## B₄CO₄ (110) [No. 82], 8.1 Å thick
hybrid DFT (HSE06) results
mean nearest-neighbour (NN) spacing: 1.446 Å
film thickness t from the outermost nuclear positions: 7.082 Å
shortest interatomic distance: 1.359 Å

## Pr₂BiO₂ (100) [No. 139], 5.9 Å thick
DFT-PBEsol results
mean nearest-neighbour (NN) spacing: 2.395 Å
film thickness t from the outermost nuclear positions: 3.999 Å
shortest interatomic distance: 2.190 Å

## SrInP (100) [No. 129], 8.6 Å thick
DFT (r2SCAN) results
mean nearest-neighbour (NN) spacing: 2.630 Å
film thickness t from the outermost nuclear positions: 6.416 Å
shortest interatomic distance: 2.401 Å

## LiAgMoO₄ (100) [No. 82], 5.0 Å thick
hybrid DFT (HSE06) results
mean nearest-neighbour (NN) spacing: 1.841 Å
film thickness t from the outermost nuclear positions: 4.987 Å
shortest interatomic distance: 1.734 Å

## BeGeAs2 [I-42d], (110) surface, 15.3 Å film
hybrid DFT (HSE06) results
mean nearest-neighbour (NN) spacing: 2.282 Å
film thickness t from the outermost nuclear positions: 13.79 Å
shortest interatomic distance: 2.197 Å

## Pd₅Cu₄ (110) [No. 139], 11.4 Å thick
DFT (r2SCAN) results
mean nearest-neighbour (NN) spacing: 2.612 Å
film thickness t from the outermost nuclear positions: 9.527 Å
shortest interatomic distance: 2.568 Å

## HfZrCSi [P4/mmm], (110) surface, 7.5 Å film
DFT (r2SCAN) results
mean nearest-neighbour (NN) spacing: 2.400 Å
film thickness t from the outermost nuclear positions: 5.978 Å
shortest interatomic distance: 2.245 Å

## Ac₂Cu₂O₅ (100) [No. 12], 12.7 Å thick
DFT (r2SCAN) results
mean nearest-neighbour (NN) spacing: 2.035 Å
film thickness t from the outermost nuclear positions: 10.71 Å
shortest interatomic distance: 1.843 Å